Fe<sub>4</sub>Ir<sub>2</sub>GaSn [P-4m2] was studied in optB86b-vdW (remark: doubtful: it includes the strain energy of another functional's geometry), where its heat of formation equals -0.10 eV/atom.
PtAgCu<sub>2</sub> [Pmm2] was studied in EAM (force field), where its VRH shear modulus G equals 39.02 GPa, its isotropic Young's modulus in the Voigt–Reuss–Hill (VRH) scheme equals 107.4 GPa, its polycrystalline Poisson's ratio ν (Hill average) equals 0.376, its longitudinal sound speed in the polycrystalline material equals 3.909 km s⁻¹, its v<sub>t</sub> (polycrystal) equals 1.744 km s⁻¹ and its θ<sub>D</sub> from elastic constants equals 243.6 K.
Within r²SCAN+D3(BJ), C<sub>2</sub>H<sub>4</sub>N<sub>2</sub>S<sub>2</sub> [P2<sub>1</sub>/c] (at 4 GPa) (remark: doubtful) is found to have an effective mass of electrons of 1.89 m0.
Within PBEsol+DMFT, NbCu3 [Pm-3m] is found to have a maximum dynamically screened moment of a d shell in the paramagnetic state of 0.942 Bohr magnetons, a largest instantaneous d-shell moment m<sub>inst</sub> of 2.011 Bohr magnetons and a ratio of the quasiparticle effective mass to the band mass of 1.439.
Within MS2, MoN (molybdenum mononitride) [F-43m] is found to have a N(E) within ~0.2 eV of E<sub>F</sub> of 1.100 states/eV per atom, an average Fermi velocity of 3.569 10⁵ m/s and a ΔE (vs. P63/mmc phase) of 462.5 meV/atom.
Within r²SCAN, Ti<sub>3</sub>SnO<sub>8</sub> [P2] (+0.75% uniaxial strain along [100]) is found to have a cell parameter a of 4.639 Å, a b of 5.576 Å, a lattice constant c of 4.971 Å, a mass per unit volume of 5.040 g/cc, a mean NN distance of 1.907 Å and a minimum distance from Ti to its nearest neighbors of 1.863 Å.
L12 VPd<sub>3</sub> (+1% biaxial strain in the (001) plane) was studied in PBEsol (remark: doubtful), where its average Fermi velocity equals 2.100 10⁵ m/s.
FeCo<sub>4</sub>Pt [P6/mmm] (+3% shear strain between [0001] and [11-20]) was studied in PBEsol, where its N(E) within ~0.2 eV of E<sub>F</sub> equals 0.800 states/eV per atom, its spin polarization near E<sub>F</sub> equals -65.44 %, its largest local spin magnetic moment μ<sub>spin</sub> equals 2.677 Bohr magnetons, its strain energy per atom equals 1.728 meV/atom and its τ<sub>shear</sub> equals 1.613 GPa.
Ge<sub>3</sub>Sn<sub>4</sub> [P-3m1] was studied in r²SCAN (remark: doubtful: the average over energy may be far from the value at the Fermi level itself, and can even change the other way), where its N(E) within ~0.2 eV of E<sub>F</sub> equals 0.466 states/eV per atom.
Within mBEEF, PdNi [Cmcm] (no spin) (remark: doubtful: it includes the strain energy of another functional's geometry) is found to have an energy with respect to the ferromagnetically initialized state of 183.3 meV per Ni atom.
Bi2TeO6 [Cmce] (+2% uniaxial strain along [010], other dimensions held) was studied in DD-r²SCANH, where its calculated E<sub>g</sub>^dir equals 3.185 eV.
Pd<sub>4</sub>CuIn [F-43m] was studied in PBEsol, where its mass per unit volume equals 10.38 g/cc, its mean NN distance equals 2.721 Å, its cell parameter a equals 7.284 Å and its mean bond length between the Pd site and its 6 nearest neighbours equals 2.575 Å.
ordered Pd<sub>4</sub>Te<sub>0.5</sub>Se<sub>0.5</sub> [C2] (+2% biaxial strain in the (001) plane, other dimensions held) was studied in PBEsol+DMFT, where its maximum dynamically screened moment of a d shell in the paramagnetic state equals 0.042 Bohr magnetons, its largest instantaneous d-shell moment m<sub>inst</sub> equals 0.708 Bohr magnetons and its ratio of the quasiparticle effective mass to the band mass equals 1.087.
Within r²SCAN, Hf<sub>2</sub>VIn [P4/mmm] (+1% biaxial strain in the (001) plane) (remark: doubtful: two programs disagree under PBEsol) is found to have an extinction coefficient κ (λ = 589 nm) of 2.338.
Ni<sub>7</sub>Pb [Fm-3m] was studied in GAM (remark: doubtful: it includes the strain energy of another functional's geometry), where its heat of formation equals 0.16 eV/atom.
MnAu<sub>8</sub>Cu<sub>2</sub> [C2/m] (+0.75% biaxial strain in the (100) plane) was studied in HSEsol, where its calculated band gap equals 0.00 eV.